At the DFT-PBE level, ZrTaC2 (P4/mmm) shows a heat of formation of -0.8 eV per atom.
According to DFT-r2SCAN, tantalum pentoxide (Cmmm) (remark: doubtful: it includes the strain energy of another functional's geometry) has a heat of formation of -3.1 eV per atom. Experiment gives Ta2O5 (phase not stated) a formation enthalpy of -489 kcal/mol (298 K).
At the PET-MAD-S 1.6 (machine-learned potential) level, rock-salt ScBi (Fm-3m) shows a heat of formation of -0.9 eV per atom.
At the DFT-r2SCAN level, CuSn4AuBi4 (C2) (remark: doubtful: it includes the strain energy of another functional's geometry) shows a heat of formation of 0.1 eV per atom.
According to DFT-r2SCAN, Zr3Ta4C7 (C2/m) has a heat of formation of -0.9 eV per atom.
According to DFT-r2SCAN, ThCd2 (P6/mmm) has a heat of formation of -0.2 eV per atom.
According to DFT-PBEsol, Mg2Hg2ZnTe5 (Cm) has a heat of formation of -0.5 eV per atom.
At the DFT (LDA) level, a sheet of Zr3TiTe4P2 (remark: doubtful: it includes the strain energy of another functional's geometry) shows a heat of formation of -1.1 eV per atom.
At the DFT-r2SCAN level, SrCa5SnGeO2 (Amm2) (remark: doubtful: it includes the strain energy of another functional's geometry) shows a heat of formation of -1.7 eV per atom.
At the DFT-PBE level, KInTe2 (I4/mcm) shows a heat of formation of -0.7 eV per atom.
At the PET-OMat-S (machine-learned potential) level, InAlPAs (P3m1) shows a heat of formation of -0.4 eV per atom.
According to PET-OMat-S (machine-learned potential), Ta2PdS6 (C2/m) (remark: doubtful: it includes the strain energy of another functional's geometry) has a heat of formation of -0.8 eV per atom.
At the DFT-PBE level, Hf2SiGeO8 (P-1) (remark: doubtful: it includes the strain energy of another functional's geometry) shows a heat of formation of -2.7 eV per atom.
According to vdW-DF-C09, an atomically thin sheet of ordered Zr0.5Ti0.5Se2 (P2/m) (1L) (remark: doubtful: it includes the strain energy of another functional's geometry) has a heat of formation of -1.2 eV per atom.
According to DFT-PBE, K3Ag (Pm-3m) has a heat of formation of 0.1 eV per atom.
According to PET-OMat-S (machine-learned potential), Hf3TiSi8 (C222) has a heat of formation of -0.5 eV per atom.